Simulation summary

| Crystal | System | Functional | Remark | Result |
|---|---|---|---|---|
| unsupported 5-cation-layer (111) slab cleaved from ferroelectric o-ZrO2 (Pca21) | bulk P along [001], H2O surface density of 5 per 46 Å² on each of the two faces | one-shot HSE06 on r2SCAN+rVV10 orbitals and geometries | not checked against measurements; some molecules are loosely bound and turn easily; sensitive to the arrangement of H; the k-mesh can miss a band edge | bulk-based EA of the positively polarized surface 0.57 eV; electron affinity (EA) based on the bulk conduction band edge, on the face with negative polarisation charge 2.63 eV |
| free-standing (010) slab of nonpolar orthorhombic (Pbcn) Hf0.5Zr0.5O2 with 6 cation layers | indexed with a = 4.9 Å, b = 5.7 Å, c = 5.2 Å, alternating Hf/Zr layers, coverage of 2 H2O per 26 Å² surface cell on each side | one-shot HSE06 on r2SCAN+rVV10 orbitals and geometries | not checked against measurements; it may have no barrier to the lower form; sensitive to the arrangement of H; only metastable; the k-mesh can miss a band edge | electron affinity (EA) from the bulk conduction band minimum, higher-vacuum-level face 1.20 eV; electron affinity (EA) based on the bulk conduction band edge, on the side where the vacuum level is lower 0.62 eV |
| freestanding (100)-oriented monoclinic HfO2 (P21/c) thin film with a thickness of 6 cation layers | 2 H2O(ads) per side per cell, cell area 27 Å² | one-shot HSE06 on r2SCAN+rVV10 orbitals and geometries | not checked against measurements; sensitive to the arrangement of H; the k-mesh can miss a band edge | electron affinity (EA) based on the bulk conduction band edge, averaged over the top and bottom surfaces 2.14 eV |